First-principles data

Calculations on randomly distributed Ru_Ti substitutional defects in TiN (Fm-3m, no. 225) (concentration 6% on the titanium sublattice, 2.9 per 100 sites overall) with PBEsol yield a smallest nearest-neighbour separation between ruthenium atoms of 3.11 Å, a closest Ru···Ti contact of 2.80 Å, a closest Ru···N contact of 2.09 Å, a smallest nearest-neighbour separation between titanium atoms of 2.87 Å, a closest Ti···N contact of 2.01 Å and a smallest nearest-neighbour separation between nitrogen atoms of 2.87 Å.